First-principles data

compound, case, theory, remark, result
dissociation of adsorbed C2H6 into 2 adsorbed CH3 on Rh(100), -, harmonic transition-state theory on rev-vdW-DF2, this method missed its lab check on barriers, "decadic logarithm of the forward rate coefficient in s⁻¹ at 200 °C -4.6; decadic logarithm of the forward rate coefficient in s⁻¹ at 300 °C -1.8; decadic logarithm of the forward rate coefficient in s⁻¹ at 400 °C 0.2; log10 of the reverse rate constant in s⁻¹ at 300 °C, per site at unit coverages -1.0; reactive sticking coefficient at 300 °C (log10) -13.3"
HCOOH(ads) → HCOO(ads) + H(ads) on Mo(110) at a CO precoverage of 10.7 nm⁻², simulation cell of 1.12 nm² in the surface plane, harmonic transition-state theory on rev-vdW-DF2, this method missed its lab check on clean surfaces' barriers, "decadic logarithm of the forward rate coefficient in s⁻¹ at 200 °C 6.3; decadic logarithm of the forward rate coefficient in s⁻¹ at 300 °C 7.6; decadic logarithm of the forward rate coefficient in s⁻¹ at 400 °C 8.5; log10 of the reverse rate constant in s⁻¹ at 300 °C, per site at unit coverages -0.9"
formation of 2 O* from surface-bound O2 on the (211) facet of Ir with 1.6 Cp rings per nm² already adsorbed, simulation cell of 1.82 nm² in the surface plane, harmonic transition-state theory on optB88-vdW//rev-vdW-DF2, the same calculation in rev-vdW-DF2 missed its lab check on clean surfaces' barriers, "decadic logarithm of the forward rate coefficient in s⁻¹ at 200 °C 12.9; decadic logarithm of the forward rate coefficient in s⁻¹ at 300 °C 12.9; decadic logarithm of the forward rate coefficient in s⁻¹ at 400 °C 12.9; log10 of the reverse rate constant in s⁻¹ at 300 °C, per site at unit coverages -9.8"
the reaction HCOOH* → CHOH* + O* on Ru(10-15) precovered with 1.2 dmpd per nm², "1.69 nm² cell, dmpd: 2,4-dimethylpentadienyl", harmonic transition-state theory on rev-vdW-DF2, this method missed its lab check on clean surfaces' barriers, "decadic logarithm of the forward rate coefficient in s⁻¹ at 200 °C 4.9; decadic logarithm of the forward rate coefficient in s⁻¹ at 300 °C 6.3; decadic logarithm of the forward rate coefficient in s⁻¹ at 400 °C 7.3; log10 of the reverse rate constant in s⁻¹ at 300 °C, per site at unit coverages -0.6"